lanthanum scandate [P3m1], at 16 GPa / DFT-PBEsol / electron band mass 1.06 mₑ
rhombohedral bismuth [R-3m] / PET-OMAD-S (machine-learned potential) / highest Gamma-point phonon wavenumber of the calculated cell 91.39 cm⁻¹
HfZr2TiO8 [P2] / DFT-PBEsol / minimum first-shell distance around O 1.952 angstrom / longest center-to-vertex distance in the O coordination polyhedron 2.155 angstrom
TiSiC2 [P6_3mc], in the unit cell of HfSiC2 / DFT-PBEsol / average nearest-neighbor distance 1.983 angstrom / average Ti-site bond length (4 nearest neighbors) 2.078 angstrom
LaNi2B2C [I4/mmm] / DFT-PBE / volume 11.8 A^3/atom
InGaS2 [R3m] / PBE+D3(BJ) / bulk modulus 32 GPa
cubic strontium stannate / DFT-PBE (remark: doubtful) / hole effective mass (harmonic mean over directions) 1.008 mₑ
Se [P3121], -1.5% biaxial strain in the (0001) plane / r2SCAN+rVV10 (remark: without LO-TO splitting) / highest optical phonon frequency at Γ 225 cm⁻¹; vs experiment: unstrained Se (trigonal selenium, P3121): highest zone-centre phonon = 237 cm⁻¹ (single crystal, A1, Raman)
PbHgSe2 [P-6m2], at 2 GPa / optB88-vdW / volume 32.8 A^3/atom
Ba2OTe [P3m1] / DFT-PBE / lattice constant a 4.707 angstrom / lattice parameter c 8.427 angstrom / crystal density 4.295 g cm⁻³ / average nearest-neighbor distance 2.794 angstrom
hexagonal close-packed cadmium metal / DFT-PBE / mean density of states in a window of roughly ±0.2 eV centred on EF 0.249 states/eV per atom / direction-averaged Drude plasma frequency 7.730 eV / unscreened plasma energy in the basal plane 7.642 eV / bare c-axis plasma frequency ωp,c 7.903 eV / product of resistivity and electron mean free path, averaged over directions 12.33 10⁻¹⁶ Ω m² / ab-plane ρ × λ 12.32 10⁻¹⁶ Ω m²
GeBiSbS4 [I-4m2] / DFT-PBEsol / crystal density 5.462 g cm⁻³ / average nearest-neighbor distance 2.705 angstrom / lattice constant a 5.483 angstrom / lattice parameter c 10.75 angstrom / average distance from the S site to its first coordination shell 2.734 angstrom